With r²SCAN+rVV10 with HSE06 band edges, we obtain for a Sb antisite on the Te site (Sb_Te) in ScSbTe3 (#62) (site 4c at 0.29 0.25 0.21, in the growth that favours it most) a formation energy with Fermi level in mid gap of 0.52 eV.
With r2SCAN, we obtain for a random alloy of Ta2.25Ru0.75N5 (Cmcm) a mixing energy of 94.2 meV/atom, an interaction parameter of 1.340 eV per shared site, a net spin moment of 0.06 μB/atom, a density of 9.13 g/cm³ and a volume above Vegard's law of 0.4 %.